DFT results

Q: What does PBEsol+DMFT give for MgTi<sub>2</sub>C (space group R-3m, No. 166)?
A: The computed VBM–CBM gap is 0.00 eV.

Q: What does PBEsol+DMFT give for PbCoS<sub>2</sub> (space group P4/nmm, No. 129)?
A: The long-time d-shell moment in the paramagnet (maximum over sites) is 1.075 μB, the maximum equal-time d-shell moment is 1.654 μB and the quasiparticle mass enhancement factor m*/m<sub>b</sub> is 3.396.

Q: What does M06-SX give for RbKPb<sub>2</sub>As<sub>2</sub> (space group P3m1, No. 156)?
A: The computed VBM–CBM gap is 0.66 eV.

Q: What does GAM give for Pb<sub>2</sub>YFe<sub>3</sub>O<sub>8</sub> (space group P4/mmm, No. 123)?
A: The density of states within about 0.4 eV of the Fermi energy is 0.278 states/eV per atom, the spin polarization near E<sub>F</sub> is -50.99 % and the largest local spin magnetic moment μ<sub>spin</sub> is 3.947 μB.